1. ferroelectric orthorhombic HfO2, (100) slab, t_film = 10.5 Å: PW91 electron affinity 2.8 eV; vs measured: HfO2 (phase not stated): electron affinity 2.7 eV
2. ScAlN2 [P4/mmm], (110) slab, t_film = 6.5 Å: GGA-PBEsol electron affinity 2.5 eV
3. SnSSe [P3m1], ultrathin sheet, thickness of 3 layers: HSE (remark: doubtful) electron affinity 4.8 eV
4. GeSi2N4 [P2_1/m], (010) slab, t_film = 5.9 Å: r²SCAN electron affinity 4.5 eV
5. wurtzite ZnS [P63mc], (10-10) surface, 6.6 Å film: PBE0@PBE electron affinity 2.8 eV; vs measured: ZnS (cubic, F-43m): electron affinity 3.9 eV (298 K)
6. LiSbSe2 [P21/m], (010) surface, 17.2 Å film: HSE06@PBE (remark: doubtful: the step to a band edge, which was taken from another method's bands, may not hold here) electron affinity 4.4 eV
7. NaCl-type CsBr, (001) slab, t_film = 7.2 Å: r²SCAN electron affinity 0.9 eV
8. tetragonal LaVO4 [I41/amd], (110) surface, 5.3 Å film: GGA-PBEsol electron affinity 3.9 eV
9. SnGeO4 [Cmmm], (010) slab, t_film = 10.0 Å: PBE+D3 electron affinity 6.5 eV
10. GeBi2Te4 [R-3m], sheet, 2 layers: PW91 electron affinity 4.2 eV
11. Rb2ClI [P4/mmm], (110) surface, 11.7 Å film: r²SCAN electron affinity 1.2 eV
12. GaAs, (110) slab, t_film = 8.1 Å: LDA electron affinity 4.2 eV; vs measured: electron affinity 4.07 eV (single crystal, (110) face, photoelectric threshold minus gap)
13. Bi2Sb2SeTe5, point defect Se_Te[0] (next to 1 Bi and 2 Sb) in a sheet, periodic cell with 20 atoms: r²SCAN (remark: doubtful) electron affinity 4.6 eV
14. WSSe [P-3m1], ultrathin sheet, thickness of 2 layers: rev-vdW-DF2 electron affinity 3.7 eV
15. Sc5AlN6 [C2/m], (100) slab, t_film = 6.7 Å: LDA electron affinity 3.3 eV
16. anti-CdCl2-type Cs2O [R-3m], (11-20) surface, 10.3 Å film: GGA-PBEsol electron affinity 1.4 eV; vs measured: Cs2O (R-3m): electron affinity 0.6 eV (approximate)
17. In2NP [P3m1], (11-20) slab, t_film = 9.7 Å: HSE03 electron affinity 4.7 eV
18. GeBi2SeTe3 [R3m], ultrathin sheet, 1-layer: vdW-DF-C09 (remark: doubtful) electron affinity 4.4 eV
19. TiO2-B, (100) slab, t_film = 5.8 Å: LDA electron affinity 4.9 eV; vs measured: TiO2 (rutile, P42/mnm): electron affinity 3.9 eV (approximate)
20. Li2TiF6 [P4_2/mnm], (001) slab, t_film = 13.4 Å: LDA electron affinity 3.6 eV
21. Sn2GeSi [R3m], (11-20) surface, 6.4 Å film, hydrogen-capped: AM05 electron affinity 3.4 eV
22. Li2TaNbO6 [Amm2], (010) slab, t_film = 9.8 Å: GGA-PBEsol electron affinity 4.5 eV
23. MgPbO2 [P4/nmm], (100) slab, t_film = 4.0 Å: LAK electron affinity 2.8 eV
24. Mo2Se2STe, ultrathin sheet: LAK electron affinity 3.9 eV